- α-cristobalite SiO2(101) with 4.9 single Si-OH groups per nm², reaction O-WCl4* + BH3 → O-WHCl3* + BH2Cl (ligand swap with a co-reactant; following O-H* + WCl5 → O-WCl4* + HCl; the grafted W is bonded to one O and one OH of the surface), A = 1.63 nm² per surface cell: r2SCAN+rVV10 (remark: not checked against measurements; a lower path may exist) activation barrier relative to the adsorbed state 0.83 eV, apparent activation energy (TS relative to the separated reactants) -0.15 eV, reverse barrier (from the adsorbed state) 0.67 eV, overall barrier height, largest energy difference between any state and a later, higher one, counting desorption 1.13 eV
- As2Se3 in the amorphous state, reaction As-Se + HCl → As-Cl + H-Se of one molecule with one As-Se bond, at the bond with the most stable TS found: r2SCAN on r2SCAN+rVV10 geometries (remark: barely checked against measurements; a learned potential made the glass; probably about 0.2 eV too low, to judge by coupled cluster on molecules; the attacked bond doesn't fully break) ΔE‡ relative to the molecule's lowest minimum beside the bond 0.67 eV
- 4H-SiC(11-20) with hydrogen surface termination, reaction Al(CH3)3(g) + H* → Al(CH3)2* + CH4(g) (exchange with a surface group; the two bonds swap partners) at a surface Si atom, in-plane supercell area of 1.07 nm²: RPBE//r2SCAN+rVV10 (remark: not checked against measurements) energy barrier relative to the adsorbed reactants 1.74 eV, ΔE‡ relative to separated reactants 1.93 eV, Ea,rev (from adsorbed products) 1.53 eV, largest energy rise from any state to any later state along the reaction coordinate, including product desorption 1.93 eV
- adsorbate-free In0.25Ga0.75N(10-10), reaction Ga(CH3)3(g) → Ga(CH3)2* + CH3* (dissociative adsorption; Ga(CH3)2 goes to the N atom and CH3 to the Ga atom) at two bonded surface atoms (bare Ga and bare N), A = 1.39 nm² per surface cell: r2SCAN+rVV10 (remark: this method missed its lab check on barriers; a barrierless path may exist; one random arrangement of the alloy; the saddle may be that of another motion) activation barrier relative to the adsorbed state 0.06 eV, apparent activation energy (TS relative to the separated reactants) -1.78 eV, barrier for the reverse reaction 0.78 eV
- otherwise clean Si(001)-2×1 with in-plane strain ε∥ = −3.0%, reaction SiH2Cl* → SiH2* + Cl* (decomposition of an adsorbed fragment; the group's Cl moves to a surface Si atom that is three or more bonds from its site, and its Si atom bonds to a surface Si atom that is two bonds from its site) at the two atoms of one dimer (Si-SiH2Cl and Si-Cl), A = 2.22 nm² per surface cell: RPBE//r2SCAN+rVV10 (remark: r2SCAN+rVV10 missed its lab check on barriers; a state with two lone dangling bonds may have a lower, spin-polarized form; the reference surface relaxed to a lower form) barrier height 0.60 eV, barrier for the reverse reaction 0.73 eV
- hydrogen-covered InN(000-1), reaction GeH4(g) + H* → GeH3* + H2(g) (exchange with a surface group; the molecule's H atom bonds to the surface group's H atom, and the rest of the molecule stays on the surface) at a surface N atom, H-covered to 0.75 monolayer, 1.30 nm² periodic surface cell: RPBE//r2SCAN+rVV10 (remark: not checked against measurements; the saddle covers only part of the step) activation barrier relative to the adsorbed state 1.30 eV, apparent activation energy (TS relative to the separated reactants) 1.40 eV, activation energy of the reverse reaction starting from the adsorbed products 0.81 eV, overall barrier height, largest energy difference between any state and a later, higher one, counting desorption 1.40 eV
- Ge(111), with one H on each top Ge atom, etch step (*Ge)Si(OH)3 + H2O(g) → *GeH + Si(OH)4(g) (H2O breaking the last Si-Ge back bond), 1.25 nm² cell: r2SCAN+rVV10 (remark: this method missed its lab check on barriers) activation barrier relative to the adsorbed reactants 1.15 eV, E(TS) − E(separated reactants) 0.63 eV, reverse barrier height measured from the adsorbed product state 1.55 eV
- clean AlSb(110), reaction H2S(g) → SH* + H* (dissociative adsorption; SH goes to the Al atom and H to the Sb atom) at two bonded surface atoms (bare Al and bare Sb), 1.61 nm² cell: HSE06-D3(BJ)//r2SCAN+rVV10 (remark: r2SCAN+rVV10 missed its lab check on barriers) activation barrier relative to the adsorbed state 0.97 eV, apparent activation energy (TS relative to the separated reactants) -0.14 eV, barrier for the reverse reaction 0.74 eV
- fluorinated β-Ga2O3(010), with 11.6 F per nm², ligand transfer F* + AlCl(CH3)2 → Cl* + AlF(CH3)2, which hands Cl to a top Ga atom (originally bonded to 3 F and 2 O), 1.37 nm² cell: RPBE//r2SCAN+rVV10 (remark: r2SCAN+rVV10 missed its lab check on barriers; a higher saddle may lie on the way; a lower path may exist; the surface is metastable, as it has a lower form) activation barrier relative to the adsorbed state 0.41 eV, energy of the transition state relative to the isolated reactants -0.34 eV, Ea,rev (from the adsorbed products) 0.43 eV
- otherwise bare GaAs(110) surface under +1.5% biaxial strain, reaction CH3* + H* → CH4(g) (recombinative desorption) at two bonded surface atoms (Ga-CH3 and As-H), A = 1.39 nm² per surface cell: RPBE//r2SCAN+rVV10 (remark: r2SCAN+rVV10 missed its lab check on barriers; a higher saddle may lie on the way) barrier height 1.50 eV, activation energy of the reverse reaction starting from the adsorbed products 2.02 eV
- non-crystalline Ta2O5 with 4.7 surface OH per nm², reaction O-Ta(NMe2)4* + H2O → O-Ta(NMe2)3(OH)* + HNMe2 (co-reactant's ligand exchange; following O-H* + Ta(NMe2)5 → O-Ta(NMe2)4* + HNMe2; the grafted Ta is bonded to one O and one OH of the surface), A = 1.27 nm² per surface cell: HSE06-D3(BJ)//r2SCAN+rVV10 (remark: r2SCAN+rVV10 missed its lab check on barriers; a barrierless path may exist; one patch of a glass that a learned potential made) activation barrier relative to the adsorbed state 0.04 eV, apparent activation energy (TS relative to the separated reactants) -0.06 eV, activation energy of the reverse reaction starting from the adsorbed products 0.76 eV
- hydroxylated m-HfO2(-111), OH_t = 2.3 nm⁻² and OH_br = 2.3 nm⁻² (t = terminal, br = bridging), reaction Ni(CO)4 → Ni(CO)3* + CO (neutral ligand's displacement), A = 1.31 nm² per surface cell: HSE06-D3(BJ)//r2SCAN+rVV10 (remark: not checked against measurements) activation barrier relative to the adsorbed state 1.09 eV, apparent activation energy (TS relative to the separated reactants) 0.30 eV, activation energy of the reverse reaction starting from the adsorbed products 0.66 eV, overall barrier height, largest energy difference between any state and a later, higher one, counting desorption 1.09 eV
- silicon (110) passivated with hydrogen except at the sites involved, reaction SnH3* + H* → SnH2* + H2(g) (elimination from an adsorbed fragment; the group's H leaves with the other site's H) at two bonded surface atoms (Ge-SnH3 and Ge-H), in-plane supercell area of 1.25 nm²: HSE06-D3(BJ)//r2SCAN+rVV10 with a ωB97M-V cluster correction (remark: not checked against measurements) activation energy Ea 1.87 eV
- Nb2O5 in the amorphous state, reaction Nb-O + H2S → Nb-SH + H-O of one molecule with one Nb-O bond, at the bond with the most stable TS found: rev-vdW-DF2 on r2SCAN+rVV10 geometries (remark: barely checked against measurements; a learned potential made the glass; probably about 0.2 eV too low, to judge by coupled cluster on molecules; the search is unsure in glasses with a metal; the molecule may have easier ways to react; the attacked bond doesn't fully break; a higher saddle may lie on the way) ΔE‡ relative to the molecule's lowest minimum beside the bond 0.27 eV
- bare tetragonal W2N(001), of the β-Mo2N type, etch step CCl4(g) → C (on 5 W) + 4 Cl (each on 2 W) (CCl4 breaking its C-Cl bond), 1.46 nm² cell: r2SCAN+rVV10 (remark: not checked against measurements; no saddle was found; the surface is metastable, as it has a lower form) reaction barrier with respect to the path's starting point 0.00 eV
- β-Si3N4(0001) terminated with 6.0 NH2 and 6.0 NH groups per nm², reaction N-H* + SiH3Me → N-SiH2Me* + H2 (first ligand exchange), in-plane supercell area of 1.50 nm²: HSE06-D3(BJ)//r2SCAN+rVV10 with a ωB97M-V cluster correction (remark: r2SCAN+rVV10 missed its lab check on barriers) energy barrier relative to the adsorbed reactants 1.55 eV, ΔE‡ relative to separated reactants 1.22 eV, Ea,rev (from adsorbed products) 2.00 eV, largest energy rise from any state to any later state along the reaction coordinate, including product desorption 1.55 eV